the third transition state in the aqueous cleavage of the Si-O bond of SiF3-OSiH3 (a cluster model of SiO2) by water, 2 further explicit waters, in pure water, associative path; at this point: H transfer by B3LYP-D4/C-PCM → length of the Si–O bond to the leaving group 1.820 Å, magnitude of the imaginary vibrational frequency 435 1/cm
TS for inward diffusion of N into Si-terminated tetragonal WSi2(112), 8 N adatoms per cell (9.7 per nm²), the least tightly bound one between its lowest-energy adsorbed and absorbed (up to 2.15 Å deep) states, the rest staying on the surface by rev-vdW-DF2 (remark: the layer reconstructs the surface, and other reconstructions may be lower; the highest saddle may be that of a move along the surface) → N vibrational frequency (lower of two transverse modes, frozen lattice) 263 1/cm, N vib. freq. (fixed host, higher of 2 modes ⊥ to path) 655 1/cm